Simulation summary

tungsten monocarbide (WC) (P6̄m2), Pd solute, rich limits set by the pure elements or spontaneous vacancies, ignoring other compounds | optB86b-vdW on r2SCAN geometries (remark: not checked against measurements) | equilibrium activation energy of diffusion as an interstitial, from its most stable site (W-rich) 9.28 eV | equilibrium activation energy of diffusion as an interstitial, from its most stable site (C-rich) 9.77 eV
CH₃* → CH₂* + H* over Co/Si-terminated CoSi(100) already carrying 6.8 CH₃/nm², 1.17 nm² cell | harmonic transition-state theory on r2SCAN+rVV10//rev-vdW-DF2 (remark: the same calculation in rev-vdW-DF2 missed its lab check on clean surfaces' barriers; the layer rearranges into a higher form than its reference, and a lower one may exist; the slab's lower magnetic state isn't used) | log10 of the forward rate constant in s⁻¹ (200 °C) 9.0 | log10 of the forward rate constant in s⁻¹ (300 °C) 9.7 | log10 of the forward rate constant in s⁻¹ (400 °C) 10.2 | log10 of the backward rate constant in s⁻¹ (300 °C, per site at unit coverages) 11.6
Hf–O bond cleavage by F⁻ in the hafnium silicate cluster model Hf(OH)₃-OSi(OH)₃ in aqueous solution, 3 further explicit waters, etchant at 1 mol/L, a path on which the metal first binds the new group | ωB97M-V/SMD//B3LYP-D4 (remark: this method missed its lab check; includes the metal's uptake of water; the metal may hold too few waters; forms with a further bridge, which can be much lower, were left out) | Gibbs energy of the reactant complex relative to the separated reactants (25 °C) -54.2 kJ/mol | Gibbs energy of the first transition state relative to the separated reactants (Hf-F forms, 25 °C) -18.1 kJ/mol
amorphous multicomponent oxide with In, Ga and Zn cations in a mole ratio of 1:3:6, O atom (neighbours Ga at 1.80 Å (which has 4 O), Zn at 1.94 Å (4 O), Zn at 1.99 Å (4 O)), defect-free, quenched sample 7, 1 eV broadening, energy scale calibrated to ZnO's measured peak | r2SCAN with half a core hole (remark: not checked against measurements; a learned potential made the glass) | peak cross-section of the O K-edge absorption (1st of 2 peaks) 1.32 Mb | peak cross-section of the O K-edge absorption (2nd of 2 peaks) 0.50 Mb
initial complex formed between RuCl₂(CO)₂ and SiH₂Cl₂ in the gas phase before the oxidative-addition step that yields RuH(SiHCl₂)Cl₂(CO)₂, singlet | PBE0-D3(BJ)//ωB97X-D3(BJ) (remark: not checked against measurements) | enthalpy at 298 K relative to the separated reactants -61.2 kJ/mol
atomic F on the Ru/Si-terminated CsCl-type RuSi(110) surface, the most weakly bound atom of an adsorbed layer of 9.6 F atoms/nm² (7 per cell), with the others left on the surface, most stable site | rev-vdW-DF2 (remark: metastable, as a structure with another adatom moved lies lower) | height of F above the clean surface's top atoms 1.75 Å | distance from F to the nearest Si 1.67 Å | distance from F to the nearest other F of the layer 2.40 Å | Bader charge of F -0.79 e
Ta2N (P-31m), Os migration by the vacancy mechanism, on Ta's site, paired with a vacancy of Ta | optB86b-vdW on r2SCAN geometries (remark: not checked against measurements) | solute-vacancy binding energy (positive if they attract) 0.58 eV
amorphous multicomponent oxide with In, Ga and Zn cations in a mole ratio of 1:1:2, O atom (of a hydroxyl; neighbours Ga at 1.90 Å (which has 4 O), Zn at 2.07 Å (5 O); H at 0.978 Å; 0.98 Å from the defect) at interstitial H (charge +1; as a hydroxyl; nearest metals Ga at 2.4 Å, Zn at 2.6 Å, Zn at 2.8 Å, Ga at 2.8 Å and In at 3.0 Å), 1 eV broadening, energy scale calibrated to ZnO's measured peak | r2SCAN with half a core hole (remark: such values missed their lab check; a learned potential made the glass) | onset of the O K-edge absorption (where the cross-section reaches 0.25 Mb) 534.34 eV | centroid of the O K-edge absorption (over 528 to 548 eV) 539.81 eV | peak energy of the O K-edge absorption (the only peak) 538.8 eV
IGZO (ZnInGaO₄) (R3m), Al at the In position, ordered model, neutral, 1e20 defects/cm³ | PBEsol (partly with r2SCAN force constants) + T-matrix and Boltzmann transport (remark: the same calculation in r2SCAN missed its lab check; the real, disordered material conducts heat much less well) | lattice thermal conductivity at 300 K (along c) 15.9 W/(m K)
near-interface oxygen vacancy in a-HfO₂/a-Al₂O₃, 3.0 Å into the amorphous Al2O3 from interface 1, at a site bonded to 3 Al | r2SCAN (remark: one site in one model; the glass itself may hold the carrier; a lower structure may be missing; the same calculation in HSE06 missed its lab check) | transition level above valence band of amorphous HfO2 (+2/0) 3.51 eV
amorphous multicomponent oxide with In, Ga and Zn cations in a mole ratio of 2:1:3, O atom (neighbours Ga at 2.01 Å (which has 4 O), Ga at 2.01 Å (4 O), Zn at 2.06 Å (4 O), Zn at 2.14 Å (4 O); 2.21 Å from the defect) at an O vacancy (charge +2; the missing O was bonded to 1 In, 1 Ga and 2 Zn; nearest metals Zn at 2.1 Å, Zn at 2.2 Å, In at 2.4 Å, Ga at 2.5 Å and In at 3.0 Å), 1 eV broadening, energy scale calibrated to ZnO's measured peak | r2SCAN with a full core hole (remark: such values missed their lab check; a learned potential made the glass) | onset of the O K-edge absorption (where the cross-section reaches 0.25 Mb) 532.76 eV | centroid of the O K-edge absorption (over 528 to 548 eV) 538.02 eV | peak energy of the O K-edge absorption (the only peak) 535.1 eV
OH-terminated α-cristobalite SiO₂(101) bearing 4.9 single Si–OH groups per square nanometer, C atom (in C4H10InO3; bonded to 3 H and C; one of 2 alike) of the adsorbed product of the step O-InEt2* + O3 → O-InEt(OOOEt)* (earlier: InEt3 binds at O-H and loses Et as C2H6), coverage 0.61 per nm² | r2SCAN+rVV10 (remark: the product may have lower forms) | bond length C-H 1.09 Å | bond length C-C 1.53 Å | height above the adsorbate-free surface's top heavy atom 1.8 Å
gaseous MoH2(cyclo[C(CH2CH2)CHCHCHCH])(EtCp) | ωB97M-V//ωB97X-D3(BJ) | ground-state spin multiplicity 2
monoclinic hafnium dioxide, Sr–Si defect pair (Sr_Hf–Si_Hf), charge -1, spin 1/2, about C1 symmetry, nucleus: O with 1 O at 2.08 Å and 3 Hf at 2.10 to 2.16 Å, with the most spin | r2SCAN on HSE06 geometries (remark: this charge is never the stable one; in a test radical the isotropic part was over 25% off the all-electron value) | isotropic ¹⁷O hyperfine coupling a -102 MHz | axial ¹⁷O hyperfine coupling b (A∥ = a + 2b) -80.5 MHz
an intermediate of the gas-phase ligand exchange ScCp2Cl + Al(CH3)3 → Sc(CH3)CpCl + Al(CH3)2Cp, singlet, with both the old and the new bonds | PBE0-D3(BJ)//ωB97X-D3(BJ) (remark: not checked against measurements) | enthalpy at 298 K relative to the separated reactants -36.7 kJ/mol
adsorbed HCOOH → adsorbed COOH + adsorbed H on Ru(0001) bearing 3.1 Me-amd ligands per nm², 1.59 nm² cell, Me-amd: N,N'-dimethylacetamidinate | RPBE//rev-vdW-DF2 (remark: the reactant is unbound in this method, so this means little) | activation barrier from the adsorbed reactant 0.85 eV
interstitial O near the orthorhombic HfO₂(100)/amorphous SiO₂ interface, 5.6 Å into the orthorhombic HfO2 from interface 2, bonded to 3 Hf + 1 O at charge 0, bonded to 3 Hf at charge -2 | r2SCAN (remark: one site in one model; a metastable level in HSE06; the same calculation in HSE06 missed its lab check) | transition level above valence band of orthorhombic HfO2 (0/-1) 1.87 eV | transition level above valence band of orthorhombic HfO2 (-1/-2) 1.16 eV
amorphous Ga-Zn oxide (Ga:Zn = 5:1), Ga atom (neighbours O at 1.88, 1.90, 1.94 and 1.97 Å; H at 1.74 Å; nearest metal Ga at 2.93 Å; 1.74 Å from the defect) at an O vacancy holding two H (charge 0; as two H on metals; the missing O was bonded to 3 Ga; nearest metals Ga at 1.7 Å, Ga at 1.9 Å, Ga at 2.1 Å, Zn at 2.9 Å and Ga at 3.0 Å) | LAK on r2SCAN geometries (remark: such values missed their lab check; a learned potential made the glass) | quadrupole coupling C_Q of ⁷¹Ga 22.1 MHz | field-gradient asymmetry η 0.39
the reaction TaCp(CO)4* → Ta(cyclo[CCHCHCHCH])(CO)4* + H* on N-terminated ε-TaN(10-11) | r2SCAN+rVV10//rev-vdW-DF2 (remark: this method puts whole depositions too far uphill; an adsorbate's ring lies on the surface, and has nearly left its metal) | reaction energy (each species adsorbed separately) -1.47 eV
rutile (titanium(IV) oxide), Ru at the Ti position, net spin 2 μB at charge +2 and 3 μB at charge +1 | HISS (remark: a lower electronic state was found; depends on the cell's size; such barriers missed their lab check, and real ones can be far lower) | classical capture barrier from the configuration-coordinate curves (electron capture at charge +2) 1.27 eV | Marcus capture barrier (electron capture at charge +2) 1.84 eV
the reaction N2H4* → NH2NH* + H* on Rh(111) precovered with 1.9 (EtCp) per nm², 1.57 nm² cell | RPBE//rev-vdW-DF2 (remark: any barrier to entering the layer is left out) | energy of the transition state relative to the gas-phase reactant 0.52 eV
gas-phase protolysis Mo(CH2CHCH2)Cp(CO)2 + HBr → MoCpBr(CO)2 + CH3CHCH2 | r2SCAN-D4//ωB97X-D3(BJ) (remark: the same calculation in ωB97M-V missed its lab check on activation energies) | activation enthalpy at 298 K (from separated reactants, singlet path) 46.7 kJ/mol
β-Si3N4 (P63/m), Si on N's site next to Ti on Si's site, charge +3, spin 1, on the N site with 3 Si at a mean 1.74 Å, about Cs symmetry, nucleus: Ti with 6 N at 2.47 to 2.61 Å and 3 Si at 2.71 to 2.80 Å, part of the defect and with the most spin | r2SCAN on HSE06 geometries | net spin on the atom (in its Voronoi cell) 1.693 electrons
surface reaction MoCl₅_ads → MoCl₄_ads + Cl_ads on tetragonal MoSi₂(110) terminated by both Mo and Si atoms | r2SCAN+rVV10//rev-vdW-DF2 (remark: this method puts whole depositions too far uphill) | reaction energy (each species adsorbed separately) -0.57 eV